With G0W0 from r2SCAN (with r2SCAN's spin-orbit coupling added), we obtain for TlSrF5 (space group C2/c) a theoretical Eg^dir (G0W0+SOC) of 6.16 eV and a theoretical difference between the direct and fundamental band gaps (G0W0+SOC) of 0.05 eV.
With DFT-r2SCAN, we obtain for Ni3VTe4 (space group P-3m1) a ΔHf of -0.23 eV/atom.
With DFT-r2SCAN, we obtain for the cubic Ni₂TaGa (331) surface (space group Fm3̄m) (spin polarization neglected) a surface energy σ of 2.15 J/m2.
Calculations on Hf2NbAl (space group Cmcm) with DFT-r2SCAN yield a V/N of 19.3 A^3/atom.
Calculations on BaMnSnS4 (space group Fdd2) with r2SCAN+rVV10 yield a bulk modulus B0 of 37 GPa.
Calculations on monoclinic Ba₂PbO₃ (space group P2₁/c) with DFT-HSE06 yield a theoretical smallest valence-to-conduction band separation at the same k-point of 3.54 eV, a volumetric mass density of 6.97 g/cm^3 and an energy relative to the most stable decomposition products of 11 meV per atom.
With DFT-HSE06, we obtain for tetragonal Cs₂Na₄Co₂O₅ (space group P4₂/mnm) a theoretical band-gap energy of 3.54 eV.
With DFT-HSE06, we obtain for spinel LiCrGeO₄ (space group Imma) a V/N of 9.8 A^3/atom.
Calculations on orthorhombic Mg₂Fe₂O₅ (space group Cmcm) with DFT-r2SCAN yield a shear elastic modulus of 82.3 GPa and a Young modulus of 214 GPa.
With DFT-r2SCAN, we obtain for PrTl7 (space group Fm-3m) (no spin) a V/N of 29.0 A^3/atom.
With DFT-r2SCAN, we obtain for NaCuSe2 (space group Cccm) a net magnetic moment μ of 0.00 Bohr magnetons per atom.
With DFT-r2SCAN, we obtain for the orthorhombic Hf₃MnN (001) surface (space group Cmcm) a surface energy σ of 1.95 J/m2.
Calculations on Ag2Ga2Te3Se (space group C2) with r2SCAN+rVV10 yield a shear elastic modulus of 17 GPa and a Young modulus of 46 GPa.
With r2SCAN+U+rVV10, we obtain for monoclinic CoH₆C₄O₆ (space group P2₁/c) a bulk modulus B0 of 14 GPa.
With DFT-HSE06, we obtain for triclinic Y₂CuGe₄O₁₂ (space group P1̄) (remark: the magnetic order is undecided) a net magnetic moment μ of 0.05 Bohr magnetons per atom.
With r2SCAN+U, we obtain for monoclinic PrVO₃ (space group P2₁/c) a ΔHf of -3.19 eV/atom.